- titanium interstitial in amorphous Hf41Si11N48, seeded in the largest open-volume sites and relaxed, site-averaged: RPBE on r2SCAN geometries (remark: not checked against measurements; a learned potential made the glass) insertion energy relative to bulk Ti 0.03 eV
- orthorhombic IrSi (iridium monosilicide) (space group Pnma, orthorhombic), substitutional bismuth impurity at the iridium site: r2SCAN (remark: not checked against measurements) Bi impurity formation energy, referenced to bulk Bi and bulk Ir 4.33 eV
- NbAl3 (space group I4/mmm), Fe on Al's site, the lowest of the inequivalent sites, rich limits set by the pure elements or spontaneous vacancies, ignoring other compounds: r2SCAN (remark: not checked against measurements) solution energy of Fe under Nb-rich conditions, relative to bulk Fe 0.52 eV, solution energy of Fe under Al-rich conditions, relative to bulk Fe 1.16 eV
- PtAl2 (space group Fm-3m), Si on Al's site, rich limits set by the pure elements or spontaneous vacancies, ignoring other compounds: optB86b-vdW on r2SCAN geometries (remark: not checked against measurements) solution energy of Si under Pt-rich conditions, relative to bulk Si -0.83 eV, solution energy of Si under Al-rich conditions, relative to bulk Si 0.49 eV